First-principles data

r²SCAN on r²SCAN+rVV10 geometries run on α-cristobalite SiO₂(101) slab with single (Q3) silanols at a coverage of 4.9 nm⁻², surface O atom (bonded to Si, and to Si of the adsorbate; 0.4 Å below the adsorbate-free surface's top heavy atom) beside the adsorbed product of the step O-H* + SiMe3Cl → O-SiMe2Cl* + CH4, coverage 0.61 per nm² (remark: the product may have lower forms) finished: Bader charge on O in the ground state = -1.64 e, Bader atomic charge q(O) in the core-hole final state, hole charge counted = -0.92 e
r²SCAN on r²SCAN+rVV10 geometries run on hydroxylated monoclinic HfO2(-111), with 2.3 terminal OH and 2.3 bridging OH per nm², surface O atom (bonded to 3 Hf, and to Si of the adsorbate; 1.0 Å below the adsorbate-free surface's top heavy atom) beside the adsorbed product of the step O-H* + Si(nPr)Cl3 → O-Si(nPr)Cl2* + HCl, coverage 0.76 per nm² (remark: the product may have lower forms) finished: Bader charge on O in the ground state = -1.49 e, Bader atomic charge q(O) in the core-hole final state, hole charge counted = -0.91 e
DFT-r2SCAN run on sapphire (Al₂O₃), oxygen divacancy (V(O)–V(O)), charge +2, atom: O with 4 Al at 1.89 to 1.94 Å, 2.4 Å from the defect (remark: the vacancy's electrons may be shared out unevenly) finished: ground-state Bader charge of O = -1.70 e, change in O Bader charge relative to the perfect crystal = -0.03 e